Calculations on CF<sub>4</sub> precursor or reactant on a dried a-SiO<sub>2</sub> film surface with strained, exposed Si and 1.4 free OH/nm² (coverage 0.69 per nm², intact) with rev-vdW-DF2//r²SCAN+rVV10 (remark: the same calculation in r2SCAN+rVV10 missed its lab check; one small patch, and a learned potential made the glass; the surface is metastable, as it has a lower form) yield an adsorption energy, negative when adsorption is favourable of -0.24 eV.